First-principles data

Q: What does RPA@PBEsol//r²SCAN+rVV10 give for atomic H adsorbed on Ru(0001), with a quarter layer of O in hcp hollows (2×2) (coverage 0.99 per nm²) (remark: not checked against measurements)?
A: The adsorption energy (negative if bound) is -2.62 eV.

Task: estimate the DD-PBE0 result for self-localized holes in the peroxide configuration (q = +2) in an amorphous In-Zn-O network with 1 In to every 2 Zn (on atoms within a few Å of an O site at the top of the valence band, originally bonded to Zn at 1.99 Å, In at 2.12 Å, In at 2.41 Å, Zn at 2.49 Å) (remark: a learned potential made the glass; not checked against measurements, and a related check on crystals missed; a single hole may be bound too weakly; one site in one model; includes a lasting rearrangement of the glass; a lower form of another sort isn't counted).
Answer: effective correlation energy U -0.93 eV

Task: estimate the rev-vdW-DF2 result for substitutional C on one Si site 3.1 Å below the Si-terminated C54-TiSi₂(111) surface (axes a < b < c, C relaxes off the site) (remark: the clean surface is partly reconstructed).
Answer: height of C above the clean surface's top atoms -2.45 Å, displacement of C from the lattice site 1.59 Å, distance from C to the nearest Si 1.91 Å, Bader charge of C -2.21 e and largest displacement of a host atom 0.18 Å

Task: estimate the PBEsol + transition-state theory with r²SCAN vibrations result for the Si vacancy on Ni/Si-terminated fluorite NiSi2(331) (ideal cut, lowest-energy termination) (remark: the same calculation in r2SCAN missed its lab check on pure metals' adatoms; which defect holds an off-stoichiometry is unsure; this ideal face wouldn't be stable in equilibrium).
Answer: log10 of the surface mass-transport diffusivity δD in cm³/s at 100 °C (across [-110], stoichiometric crystal) -43.9, log10 of the surface mass-transport diffusivity δD in cm³/s at 300 °C (across [-110], stoichiometric crystal) -31.3 and log10 of the surface mass-transport diffusivity δD in cm³/s at 400 °C (across [-110], stoichiometric crystal) -27.8

Task: estimate the PBE0-D3(BJ)//ωB97X-D3(BJ) result for the gas-phase dissociative electron attachment e⁻ + Zn(MeCp) → Zn + MeCp⁻ (remark: not checked against measurements).
Answer: thermochemical threshold energy at 0 K -0.96 eV

Q: What does LAK on r²SCAN geometries give for an In atom (bonded to 5 O; to 6 O without the defect; 2.30 Å from the defect) at an O vacancy (charge 0; the missing O was bonded to 3 In; nearest metals In at 1.8 Å, In at 2.3 Å, In at 2.3 Å, Ga at 3.6 Å and Zn at 3.6 Å) in low-density a-InGaZnO₄ model with ρ = 5.53 g·cm⁻³ (remark: such values missed their lab check, which had only other elements; a learned potential made the glass)?
A: The quadrupole coupling C_Q of ¹¹⁵In is -235 MHz.

Task: estimate the r²SCAN+rVV10 result for the reaction Hf-O + H2O → Hf-OH + H-O of one molecule with one Hf-O bond in glassy HfSiO₄ (at one 2.24 Å bond picked as typical, with the attacked Hf bonded to 6 O, and the leaving O to 1 Si and 2 Hf at angles of 104° and 127° to the bond) (remark: barely checked against measurements; a learned potential made the glass; other bonds change too; probably about 0.2 eV too low, to judge by coupled cluster on molecules; the search is unsure in glasses with a metal; includes the molecule's move from another atom, where it may react more easily; the attacked bond doesn't fully break).
Answer: activation barrier (from the molecule's lowest state beside the bond) 1.14 eV

Task: estimate the DD-PBE0 on HSE06 geometries result for an O interstitial defect neighboring an Al substitutional in elemental silicon (Si) (charge 0, spin 1/2, about Cs symmetry, nucleus: O with 1 Si at 1.61 Å and 1 Al at 1.69 Å, part of the defect, 2.86 Å from the atom with the most spin) (remark: this charge is never the stable one; probably depends on the cell's size; sensitive to the k-mesh).
Answer: quadrupole coupling eQVzz/h of ¹⁷O -3.27 MHz and net spin on the atom (in its Voronoi cell) 0.023 electrons

Q: What does r²SCAN give for an O atom (bonded to 2 In and 1 Ga; 3.85 Å from the defect) at interstitial H (charge -1; as a hydroxyl; nearest metals Ga at 2.3 Å, In at 2.6 Å, Ga at 2.7 Å, In at 3.0 Å and Ga at 3.5 Å) in amorphous In-Ga-O with In:Ga = 2:1 (remark: such values missed their lab check; a learned potential made the glass; it may ionize in a larger cell; metals trap two of the electrons, and in HSE06 such forms are almost never as stable as charge +1; includes a lasting rearrangement of the glass)?
A: The quadrupole coupling C_Q of ¹⁷O is 5.44 MHz and the field-gradient asymmetry η is 0.86.

Task: estimate the LAK result for lacunar spinel GaNb₄S₈ (r2SCAN structure).
Answer: ballistic conductance per area (across the (001) plane) 0.179 ×10¹⁵ S/m², ballistic conductance per area (across the (110) plane) 0.166 ×10¹⁵ S/m² and ballistic conductance per area (across the (111) plane) 0.162 ×10¹⁵ S/m²

Task: estimate the ωB97M(2)//PBE0-D3(BJ) result for the gas-phase reaction TiCpEt3 → TiCpEt2 + Et.
Answer: bond dissociation enthalpy at 298 K 217.5 kJ/mol

Q: What does r²SCAN on r²SCAN+rVV10 geometries give for one H2O molecule in SiO₂ (amorphous, densified) (at one cell's bottleneck, in a ring of 10 Si and 10 O atoms, centred 1.53 Å from the nearest atom of the undisturbed glass, closest contact H to O 1.48 Å) (remark: not checked against measurements; the glass is a bond-switching model; a lower path may be missing)?
A: The barrier to permeation (highest point of the easiest path through the glass, relative to the free gas) is 1.00 eV and the barrier to diffusion (highest point of the easiest path through the glass, relative to the lowest site) is 1.45 eV.

Task: estimate the rev-vdW-DF2 result for the reaction CH3* → CH2* + H* on Al-terminated RuAl(100) precovered with 7.4 CH3 per nm² (1.07 nm² cell) (remark: this method missed its lab check on clean surfaces' barriers).
Answer: reverse activation barrier from the separately adsorbed products 1.10 eV and energy of the transition state less that on the clean surface, both relative to the gas 0.43 eV

Task: estimate the r²SCAN on r²SCAN+rVV10 geometries result for a free-standing (100)-cut slab of Pbca TiO₂ (brookite) containing 8 layers of metal atoms (indexed on a 9.2 × 5.4 × 5.1 Å cell, bare) (remark: not checked against measurements).
Answer: surface energy (mean of both faces) 1.15 J/m2 and magnitude of the difference between its faces' vacuum levels 0.02 eV

Task: estimate the PBE0-D3(BJ) result for the gas-phase reaction Rh(C5Me5)(cod) → Rh(cod) + C5Me5 (cod: 1,5-cyclooctadiene) (remark: not checked against measurements).
Answer: bond dissociation enthalpy at 298 K 373.2 kJ/mol and reaction entropy at 298 K and 1 bar 233 J/(mol K)

Q: What does GGA-PBEsol give for a Ti monovacancy neighboring Pd at the Ti position in titanium(III) nitride (TiN) (in the lowest form on its migration path) (remark: a rival form or path lies close; not checked against measurements)?
A: The relaxation volume is 2.5 Å³.